Ge₄Si₉Sn in #160; GGA-PBEsol; average DOS within approximately ±0.4 eV of the Fermi level: 0.101 states/eV per atom
Ir₂RuTi₄ in #2; r²SCAN (remark: doubtful: the average over energy may be far from the value at the Fermi level itself, and can even change the other way); average DOS within approximately ±0.4 eV of the Fermi level: 0.605 states/eV per atom
SrMg2Rh2 in I4/mmm, Ca substituting for Mg, 25% Ca; HSE12s; average DOS within approximately ±0.4 eV of the Fermi level: 0.316 states/eV per atom
TaW in #227; GGA-PBEsol; average volume per atom: 16.5 Å^3/atom
(101) AlMo₂Ti₃ surface in #123, film 12.1 angstroms in thickness; optB88-vdW; vacuum work function: 3.17 eV
(111) In₂NNi₆ surface in #225, film 13.0 angstroms in thickness; r²SCAN+rVV10; vacuum work function: 4.92 eV
wurtzite CdSe in P63mc, Sb substituting for Cd, 1 in 18; PET-OMat-S (machine-learned potential); energy of substitution: 1.91 eV
Pt₄W in #87; PET-MAD-S 1.6 (machine-learned potential); heat of formation: -0.28 eV atom⁻¹
ScSe₈Zr₄ in #166, neutral C in an interstitial position (Cᵢ), supercell size: 26 atoms, reference: pure elements; HSE (remark: doubtful: it includes the strain energy of another functional's geometry); formation enthalpy: 2.15 eV
(112̄0) CaPt₄Sn₂Y surface in #187, film 6.8 angstroms in thickness; r²SCAN; vacuum work function: 3.97 eV
Hf₂S₇SeSnZr in #1; r²SCAN+rVV10; theoretical E_gap: 0.20 eV
BaCu₃S₃ in #148, Cl dopant on a S site (Cl_S), 1 in every 12 substituted; PET-OMAD-S (machine-learned potential); energy of substitution: -0.75 eV
N₈Nb₃Ti₄V in #8; r²SCAN+SOC; average DOS within approximately ±0.4 eV of the Fermi level: 0.432 states/eV per atom
Ni₂PdPt in #123, neutral vacant Pd site (Va_Pd), supercell size: 32 atoms, reference: pure elements; r²SCAN (remark: doubtful: it includes the strain energy of another functional's geometry); formation enthalpy: 1.29 eV
marcasite-type NiSe2 in Pnnm, (001) surface, 9.1 Å film; DFT-LDA (remark: doubtful: it includes the strain energy of another functional's geometry); E_surf: 0.74 J m⁻²
Ga₂In₃P₂Sb₃ in #160; r²SCAN; heat of formation: -0.21 eV atom⁻¹
BaCa₃N₂Sb₂Zn₂ in #6; WC; enthalpy of mixing ΔH_mix from the P21/m end members Ca₂ZnNSb and Ba₂ZnNSb: 9.900 meV per atom
(112̄0) ordered CdS₀.₈Se₀.₂ surface in #166, film 5.8 angstroms in thickness; r²SCAN; average DOS within approximately ±0.2 eV of the Fermi level: 0.246 states/eV per atom
ordered W₀.₇₅Mo₀.₂₅Ru₃ in #25, neutral W-on-Ru antisite defect (W_Ru) (site 2 of 8), supercell size: 32 atoms; r²SCAN; average outward relaxation of the first-neighbor shell around the defect: 0.023 angstrom; largest displacement magnitude among host-lattice atoms: 0.116 angstrom
FeZr₃ in #63; GGA-PBEsol; average DOS within approximately ±0.2 eV of the Fermi level: 1.155 states/eV per atom
V5Al3 in I-4m2, (100) surface, 9.2 Å film; r²SCAN; average distance from each atom to its closest neighbor: 2.578 angstrom; z_max − z_min of the slab's atomic positions: 7.640 angstrom; minimum atomic pair distance r_min: 2.473 angstrom
RhCo2Al4 in R-3m; PET-OMat-S (machine-learned potential); heat of formation: -0.61 eV atom⁻¹
(101) GaGe₂V₅ surface in #140, film 10.6 angstroms in thickness; SOGGA; vacuum work function: 4.35 eV
(010) Mn₃O₆Re surface in #14, film 10.5 angstroms in thickness; r²SCAN+rVV10 (remark: not the ground state; doubtful: the result may have an error that comes from the set-up or the analysis); maximum site-projected spin moment: 4.170 μB